Computed values

Q: What does DFT-PBEsol give for the amorphous phase of Ru72W18C10 (structure obtained by quenching the liquid) (remark: one sample is partly crystalline; a learned potential made the glass)?
A: The typical distance from each C atom to its closest C neighbor is 3.48 Å, the typical C–W distance (closest W to each C) is 2.18 Å, the typical C–Ru distance (closest Ru to each C) is 2.01 Å, the typical distance from each W atom to its closest W neighbor is 2.84 Å, the typical W–Ru distance (closest Ru to each W) is 2.53 Å and the typical distance from each Ru atom to its closest Ru neighbor is 2.55 Å.

Q: What does DFT-PBEsol give for the amorphous phase of Ru36W54C10 (structure obtained by quenching the liquid) (remark: a learned potential made the glass)?
A: The typical distance from each C atom to its closest C neighbor is 3.47 Å, the typical C–Ru distance (closest Ru to each C) is 2.09 Å, the typical C–W distance (closest W to each C) is 2.10 Å, the typical distance from each Ru atom to its closest Ru neighbor is 2.62 Å, the typical Ru–W distance (closest W to each Ru) is 2.54 Å and the typical distance from each W atom to its closest W neighbor is 2.66 Å.

Task: estimate the DFT-PBEsol result for randomly located carbon interstitial defects (C_i) in CoSi (cobalt monosilicide) in P2_13 (6.2 per 100 host sites, ferromagnetic initial configuration) (remark: the interstitials may not be on their most stable site; a cell changed shape, which a film might not allow; not fully relaxed).
Answer: typical nearest-neighbour C–C separation 2.82 Å, typical interatomic distance from carbon to the closest cobalt atom 1.89 Å, typical interatomic distance from carbon to the closest silicon atom 1.89 Å, typical nearest-neighbour Co–Co separation 2.64 Å, typical interatomic distance from cobalt to the closest silicon atom 2.29 Å and typical nearest-neighbour Si–Si separation 2.65 Å

Task: estimate the DFT-PBEsol result for the amorphous phase of Ta72Al18C10 (structure obtained by quenching the liquid) (remark: a learned potential made the glass).
Answer: typical distance from each C atom to its closest C neighbor 3.60 Å, typical C–Al distance (closest Al to each C) 3.18 Å, typical C–Ta distance (closest Ta to each C) 2.12 Å, typical distance from each Al atom to its closest Al neighbor 2.69 Å, typical Al–Ta distance (closest Ta to each Al) 2.67 Å and typical distance from each Ta atom to its closest Ta neighbor 2.72 Å